First-principles data

Calculations on an O atom (bonded to 1 Ga and 3 Zn; 3.21 Å from the defect) at interstitial H (charge +1; as a hydroxyl; nearest metals Zn at 2.4 Å, In at 2.6 Å, Zn at 2.6 Å, Zn at 2.8 Å and In at 2.9 Å) in low-density a-InGaZnO4 (ρ = 5.24 g/cm³) with DFT (r2SCAN) (remark: not checked against measurements; a learned potential made the glass; without the cell's charged background, about 0.2 eV higher per unit of positive charge; with the core hole its sign may differ) yield an O 1s binding energy shift in the initial-state approximation, relative to the O mean in the pristine film of 0.75 eV and an initial-state O 1s core-level shift (CLS) from the same atom's binding energy in the pristine structure of 0.15 eV.